DFT results

OFR2 predicts that Hf₂Ti₂PdCu (Cmmm) has a DOS within ~0.2 eV of EF of 0.635 states/eV per atom. WC+SOC predicts that Ti2Te (P63/mmc) has a DOS within ~0.2 eV of EF of 0.725 states/eV per atom. PBEsol+SOC predicts that PdZrF₆ (R3̄) (at a pressure of 3 GPa) has a DOS within ~0.2 eV of EF of 1.073 states/eV per atom. DFT (LDA) gives W₂CoAg (Pmm2) a DOS within ~0.2 eV of EF of 0.841 states/eV per atom and an average band velocity magnitude at EF of 3.222 10⁵ m/s. LDA (VWN) gives CoGeOS (P4/nmm) a DOS within ~0.2 eV of EF of 0.472 states/eV per atom. DFT (LDA) predicts that CsCl-type TaRu has a DOS within ~0.2 eV of EF of 1.481 states/eV per atom and an average band velocity magnitude at EF of 3.463 10⁵ m/s. DFT (r2SCAN) predicts that Ta₂Pd₃Pt₃ (Pmmm) has a DOS within ~0.2 eV of EF of 0.328 states/eV per atom. vdW-DF-cx gives Cu2HgGeSe3Te (Cm) a DOS within ~0.2 eV of EF of 0.050 states/eV per atom. DFT (r2SCAN) predicts that Ti₃Pt (Pm3̄n) ([110]–[001] shear strain: +1.5%) has a DOS within ~0.2 eV of EF of 1.191 states/eV per atom, an energy relative to the unstrained structure of 0.584 meV atom⁻¹ and a τ of 0.796 GPa. DFT (PBEsol) gives Cr₂Hf₂C₃ (C2/m) a DOS within ~0.2 eV of EF of 0.610 states/eV per atom. vdW-DF-cx predicts that Ba₃SrAu₂O (C2/m) has a DOS within ~0.2 eV of EF of 0.748 states/eV per atom. DFT (PBEsol) predicts that Sr₂Cr₂O₅ (Pmmm) (spin-unpolarized) (remark: doubtful) has a DOS within ~0.2 eV of EF of 0.704 states/eV per atom.